First-principles data

The neutral mercury vacancy in HgPPd5 (space group No. 123) (simulation box of 28 atoms) was studied in GGA-PBEsol, where its electronic DOS in a window of about ±0.4 eV centered on the Fermi energy equals 0.552 states/eV per atom.
Within HSEsol, a neutral F interstitial in CuF3 (space group Im-3) (32-atom cell) (remark: doubtful: the cells may be in different spin or electronic states, so their differences needn't come from the stated change) is found to have an electronic DOS in a window of about ±0.4 eV centered on the Fermi energy of 0.273 states/eV per atom.
The neutral iron vacancy in Fe2Nb2Y (space group No. 139) (simulation box of 25 atoms) was studied in GGA-PBEsol, where its electronic DOS in a window of about ±0.4 eV centered on the Fermi energy equals 0.969 states/eV per atom, its spin polarization near the Fermi level equals -1.02 %, its total magnetization of the cell equals 1.799 μB and its largest local spin magnetic moment μ_spin equals 2.636 μB.
Mg substituting for In in Ca5Cu2In (space group Fmmm) (1 in 4) was studied in LDA, where its electronic DOS in a window of about ±0.4 eV centered on the Fermi energy equals 0.707 states/eV per atom.
Within GGA-PBEsol, Bi substituting for Se in Sc4SeTe5 (space group C2/m) (1 in 4) (remark: doubtful: it relaxed to a cell whose proportions differ from the given one's by over 8%) is found to have an electronic DOS in a window of about ±0.4 eV centered on the Fermi energy of 0.272 states/eV per atom.
Within HSE, HfMoN2 (space group P-6m2) is found to have an electronic DOS in a window of about ±0.4 eV centered on the Fermi energy of 0.330 states/eV per atom.
Within r²SCAN, bismuth on a lattice site in Pt (substituted fraction x = 1/27) is found to have an electronic DOS in a window of about ±0.4 eV centered on the Fermi energy of 1.334 states/eV per atom.
A neutral Pt vacancy (next to 4 In and 8 Pt) in WPt6In (space group P4/mmm) (32-atom cell) was studied in r2SCAN+SOC, where its electronic DOS in a window of about ±0.4 eV centered on the Fermi energy equals 0.582 states/eV per atom.
The neutral iron vacancy (site 1 of 6) in CoFe9MnPt (space group No. 99) (simulation box of 24 atoms) was studied in r²SCAN, where its electronic DOS in a window of about ±0.4 eV centered on the Fermi energy equals 0.674 states/eV per atom, its spin polarization near the Fermi level equals -59.62 %, its total magnetization of the cell equals 58.73 μB and its largest local spin magnetic moment μ_spin equals 3.371 μB.
Within optB88-vdW, cadmium replacing magnesium in CuIn4Mg (space group No. 140) (substituted fraction x = 1/4) is found to have an electronic DOS in a window of about ±0.4 eV centered on the Fermi energy of 0.324 states/eV per atom.
Germanium replacing antimony in Cd2CsNaSb2 (space group No. 164) (substituted fraction x = 1/8) was studied in GGA-PBEsol, where its electronic DOS in a window of about ±0.4 eV centered on the Fermi energy equals 0.270 states/eV per atom.
Within vdW-DF-C09, iridium replacing cobalt in Co4NbRu (space group No. 216) (substituted fraction x = 1/16) is found to have an electronic DOS in a window of about ±0.4 eV centered on the Fermi energy of 1.463 states/eV per atom, a spin polarization near the Fermi level of -34.52 %, a total magnetization of the cell of 20.32 μB and a largest local spin magnetic moment μ_spin of 1.276 μB.
Cd substituting for Ag (next to 8 Ag and 4 Cu) in Ag5Cu4 (space group P31m) (20% Cd) was studied in HSE, where its electronic DOS in a window of about ±0.4 eV centered on the Fermi energy equals 0.235 states/eV per atom.
Within HSE, a neutral Y vacancy in Mg3Y2Cu (space group R-3m) (24-atom cell) is found to have an electronic DOS in a window of about ±0.4 eV centered on the Fermi energy of 0.682 states/eV per atom.
Within GGA-PBEsol, the neutral palladium vacancy in Ni4PdPt (space group No. 216) (simulation box of 24 atoms) is found to have an electronic DOS in a window of about ±0.4 eV centered on the Fermi energy of 1.722 states/eV per atom, a spin polarization near the Fermi level of -52.31 %, a total magnetization of the cell of 12.06 μB and a largest local spin magnetic moment μ_spin of 0.695 μB.
Chlorine replacing oxygen (site 11 of 12) in Al15Fe9O32 (space group No. 12) (substituted fraction x = 1/32) was studied in r2SCAN+rVV10 (remark: not the ground state), where its electronic DOS in a window of about ±0.4 eV centered on the Fermi energy equals 0.166 states/eV per atom, its spin polarization near the Fermi level equals -100 %, its total magnetization of the cell equals 36 μB and its largest local spin magnetic moment μ_spin equals 3.614 μB.